Simulation summary

monoclinic TaNb2Mo8 (#12) by DFT-LDA (remark: doubtful: it includes the strain energy of another functional's geometry) → formation energy -0.09 eV per atom
tetragonal Fr2CuF5 (#123) by DFT (PBEsol) (remark: doubtful) → formation energy -2.12 eV per atom